DFT results

Ag (space group Fm-3m) was studied in PET-MAD-S 1.6 (machine-learned potential), where its Hill-averaged shear modulus G_H equals 30.03 GPa, its aggregate Young's modulus Y (VRH) equals 80.52 GPa, its Poisson's ratio (Voigt–Reuss–Hill average) equals 0.341, its polycrystalline longitudinal sound velocity equals 3.479 km s⁻¹, its speed of sound (shear waves, polycrystal) equals 1.711 km s⁻¹ and its Debye temperature Θ_D from the average sound velocity equals 220.5 K. In the lab, it shows a shear modulus of 30.3 GPa (fcc), a Young's modulus of 82.7 GPa (fcc), a Poisson's ratio of 0.38 (fcc), a longitudinal speed of sound of 3.77 km/s (cubic, 0 K), a transverse speed of sound of 1.59 km/s (293 K, isotropic solid) and a Debye temperature of 215 K (representative value).

Sn7Ge4Si (space group P3m1) was studied in PET-OMat-S (machine-learned potential), where its Hill-averaged shear modulus G_H equals 23.77 GPa, its aggregate Young's modulus Y (VRH) equals 59.93 GPa, its C11 equals 75.80 GPa, its C12 equals 25.25 GPa, its C13 equals 21.99 GPa and its C33 equals 86.01 GPa.

Li2ThN2 (space group P-3m1) was studied in r²SCAN, where its Hill-averaged shear modulus G_H equals 65.00 GPa, its aggregate Young's modulus Y (VRH) equals 165.1 GPa, its C11 equals 241.8 GPa, its C12 equals 79.67 GPa and its C13 equals 63.74 GPa.

Within PET-OMAD-S (machine-learned potential), LiAl2B6 (space group P6/mmm) is found to have a Hill-averaged shear modulus G_H of 122.8 GPa, an aggregate Young's modulus Y (VRH) of 298.7 GPa, a C11 of 554.1 GPa, a C12 of 84.45 GPa, a C13 of -0.21 GPa and a C33 of 362.0 GPa.